Computed values

LuAuAl (space group #157), point defect In_Al, 1 in 9
functional: HSE06 hybrid DFT
density of states within about 0.4 eV of the Fermi energy: 0.394 states/eV per atom

Mn (space group Fm-3m), Zn substituting for Mn, 1 in 27
functional: r2SCAN meta-GGA
density of states within about 0.4 eV of the Fermi energy: 1.219 states/eV per atom

anti-ThCr2Si2-type La2BiO2, point defect Nb_La, 1 in 10
functional: HSE06 hybrid DFT
remark: doubtful: the run may have ended in a false, metastable or unconverged electronic or spin state
density of states within about 0.4 eV of the Fermi energy: 0.237 states/eV per atom

SrNi2Zn3 (space group P6/mmm), Pd substituting for Ni, 1 in 12
functional: DFT-LDA
density of states within about 0.4 eV of the Fermi energy: 0.501 states/eV per atom

La2Ag3Zn4In (space group #115), neutral point defect Va_Ag (4-fold site), 30-atom cell
functional: HISS
density of states within about 0.4 eV of the Fermi energy: 0.557 states/eV per atom

MgCu5 (space group #216), neutral point defect Mg_Cu (6-fold site), 48-atom cell
functional: DFT-LDA
density of states within about 0.4 eV of the Fermi energy: 0.351 states/eV per atom

ZrIr3B4 (space group #176), point defect Hf_Zr, 16.7% Hf
functional: r2SCAN+SOC
density of states within about 0.4 eV of the Fermi energy: 0.275 states/eV per atom

Sc3Se (space group #62), neutral point defect Sc_i, 32-atom cell
functional: DFT-LDA
density of states within about 0.4 eV of the Fermi energy: 1.089 states/eV per atom